Calculated properties

HSE06 run on Ga₂AlIn₃N₆ [P1] finished: median energy of optical transitions = 7.528 eV
r²SCAN run on RhPdCuIn [F-43m], Zn substituting for In (Zn_In), 12.5% Zn doping finished: N(E) within ~0.4 eV of EF = 0.410 states/eV per atom
r²SCAN run on Ti₃Co₄Al [P4/mmm] finished: cell parameter a = 4.178 angstrom, lattice constant c = 5.893 angstrom
r²SCAN run on Fe₄Si₃Ge [Im-3m] finished: θD^el = 576.2 K
r²SCAN run on In₂Al₂N₃P [P3m1] finished: cell parameter a = 3.425 angstrom, lattice constant c = 11.68 angstrom, D_calc = 4.992 g/cm³, average nearest-neighbour interatomic distance = 2.034 angstrom, shortest interatomic distance = 1.872 angstrom
HSE06 run on La₂AuGe [P2₁/m], neutral Ar interstitial defect (Arᵢ), 32 atoms per supercell finished: N(E) within ~0.4 eV of EF = 0.709 states/eV per atom
rVV10 run on U₂N₃ [P-3m1] finished: N(E) within ~0.4 eV of EF = 1.202 states/eV per atom, spin polarization near the Fermi level = 77.93 %, highest spin magnetic moment among all atomic sites = 1.182 Bohr magnetons
HSE06+D3(BJ) run on PtSSe [P-3m1] finished: computed electronic band gap = 0.32 eV
HSE06 run on LaRh₆Sn₄ [P-6m2], Ir substituting for Rh (Ir_Rh) (12-fold site), sublattice concentration 1/18 finished: N(E) within ~0.4 eV of EF = 0.328 states/eV per atom
PBEsol run on Ca4Cd3AuZn8 [Cm] finished: formation enthalpy = -0.28 eV per atom
rev-vdW-DF2 run on HfIr₂Zn [Fm-3m], Li substituting for Zn (Li_Zn), sublattice concentration 1/8 (remark: doubtful) finished: N(E) within ~0.4 eV of EF = 0.189 states/eV per atom
AM05 run on Mg₂Cd₃S₃Se₂ [Imm2] finished: formation enthalpy = -0.88 eV per atom